aqueous [Cu(C6H5N3)2(H2O)4]²⁺, octahedral, doublet, ligand bound by 2 ring N, protonated at ring N ×2; ligand, in any protonation state: benzotriazole
functional: B3LYP-D4/C-PCM with 12 explicit outer waters
average Cu–N bond distance to the ligand ring: 2.016 Å
average Cu–OH₂ bond length: 2.239 Å
number of solute–outer water hydrogen bonds with the solute as donor: 10
number of H-bonds accepted from outer-shell waters: 4